Computed values

compound; symmetry; method; bulk modulus [GPa]
Zr3Mn2Ge3; Cmcm; r²SCAN; 122
GdMg3Mo6O15N; P3m1; r²SCAN+U; 149
Cs2TaNiAs2; P-4m2; r²SCAN+rVV10; 17
Nb3V2Ge3C; P63/mcm; r²SCAN+rVV10; 175